{"compound": "bare Mo(110)", "system": "MoOCl4 adsorbed on a full inhibitor layer of butylphosphonic acid (bound by BuPO3H2 → PC4H10O3* + ½ H2; 5.9 per nm²), less one molecule per cell,, 1.54 nm² cell", "method": "r2SCAN+rVV10", "remark": "the adsorbed precursor is ionized, so this holds only at about one per cell; the reference layer relaxed to a lower form", "smallest separation between an Cl atom of the molecule and an H atom of an inhibitor [Å]": 2.58, "precursor Mo height above the top non-hydrogen atom of the undisturbed layer [Å]": 1.6, "net QTAIM (Bader) charge of the adsorbed species [e]": -0.88}